First-principles data

At the PBEsol on r²SCAN+rVV10 geometries level, a free-standing (001) film of 6 cation layers cut from monoclinic (P21/c) Hf0.5Zr0.5O2 (Hf and Zr in alternate planes, 2×1 cell, bare, doped with 1 Si for Hf per 53 Å² cell, dopants in the second cation layer at the face with the lower vacuum level before doping) (remark: the same calculation in r2SCAN+rVV10 missed its lab check) shows a Si segregation energy relative to the slab centre (negative if favourable) of -0.024 eV per Si.